iron digermanide (FeGe2), (100)-cut slab, around 9 Å in thickness | hybrid DFT (HSE06) | magnetic moment: 0.76 μB per atom
SrMnSi [P4/nmm], (100) surface, 3.9 Å film | hybrid DFT (HSE06) | magnetic moment: 1.44 μB per atom
CrMnIrSi [F-43m], (110) slab, 4.1 Å thick layer | hybrid DFT (HSE06) | magnetic moment: 2.21 μB per atom
Hf2VS4Se2 [C2/m] | HSE06+D3(BJ) | magnetic moment: 0.11 μB per atom
CrTiZrN3 [I4mm], (110) slab, 4.3 Å thick layer | DFT (r2SCAN) | magnetic moment: 0.48 μB per atom
Nb2Mn3Al [P63/mmc] | DFT (r2SCAN) | magnetic moment: 0.45 μB per atom
XA-type Mn2FeAl, (110) slab, 4.0 Å thick layer | DFT-PBEsol (remark: doubtful) | magnetic moment: 0.58 μB per atom
MnAl2 [Fddd], (010) slab, 9.8 Å thick layer | DFT (LDA) | magnetic moment: 0.55 μB per atom
PbMn2Cl6 [P-31m] | HSE12s | magnetic moment: 1.11 μB per atom
Pt3Ni [Pmmm] | r2SCAN+rVV10 | magnetic moment: 0.54 μB per atom
manganese disilicide (MnSi2) [I4/mmm], (001) slab, 14.6 Å thick layer | BLYP+SOC | magnetic moment: 0.16 μB per atom
Ti4VPd3 [P4/mmm], (110) slab, 4.1 Å thick layer | DFT (LDA) | magnetic moment: 0.19 μB per atom
Y6MnSn2 [P-62m] | HISS | magnetic moment: 0.02 μB per atom
ScIrCoSn [F-43m], (110) slab, 8.9 Å thick layer | DFT (r2SCAN) | magnetic moment: 0.29 μB per atom
CoNi2 [P-3m1] | WC | magnetic moment: 1.00 μB per atom
Ba2YOsO6 [Fm-3m], (110) slab, 11.8 Å thick layer | hybrid DFT (HSE06) (remark: not the ground state) | magnetic moment: 0.30 μB per atom
Rh2Ni3 [R-3m] | hybrid DFT (HSE06) | magnetic moment: 0.76 μB per atom
Mn2Ga2Sn [P-3m1], (0001) slab, 5.0 Å thick layer | DFT (LDA) | magnetic moment: 1.39 μB per atom
plutonium trichloride (PuCl3) [P63/m], (0001) slab, 6.2 Å thick layer | MVS | magnetic moment: 1.25 μB per atom
Sc4Co2Au, (0001)-cut slab, ca. 14 Å thick, in the ordered crystal's own setting, outermost Sc sites occupied by Ti | MS1 (remark: doubtful: the run may have ended in a false, metastable or unconverged electronic or spin state) | magnetic moment: 0.05 μB per atom
LaCe3In2Ge4 [Amm2] | PBEsol+SOC | magnetic moment: 0.19 μB per atom
Nb5Cr4Fe [P4/mmm], (101) slab, 9.0 Å thick layer | DFT-PBEsol (remark: doubtful) | magnetic moment: 0.37 μB per atom
Ti2TaNbO8 [Immm] | hybrid DFT (HSE06) | magnetic moment: 0.17 μB per atom
nickel selenite (NiSeO3) [Pnma], (100) slab, 11.7 Å thick layer | BEEF-vdW (remark: not the ground state) | magnetic moment: 0.40 μB per atom